First-principles data

Q: What does EAM (force field) give for ZrPtNi4 in F-43m (at 2.5 GPa)?
A: The mean atomic volume is 13 A^3/atom.

Q: What does r2SCAN+rVV10 give for BiSbSeTe2 in R-3m, rhombohedral?
A: The electron effective mass is 0.10 m₀.

Q: What does SevenNet-0 (machine-learned potential) give for ZnPdY4 in P4/mmm, tetragonal?
A: The mean atomic volume is 26 A^3/atom.

Q: What does LAK give for BiVTi2 in P4/mmm, tetragonal?
A: The mean atomic volume is 19 A^3/atom.